Computed values

SevenNet-0 (machine-learned potential) predicts that the (100) surface of V5Si (space group Cmmm) (6.1 Å film) has a surface energy σ of 2.6 J m-2.

r²SCAN+SOC gives the ordered Cd$_{0.75}$Hg$_{0.25}$Se(010) surface (space group Pmn2$_1$) (slab thickness = 14.9 Å) (remark: doubtful: it includes the strain energy of another functional's geometry) a surface energy σ of 0.3 J m-2.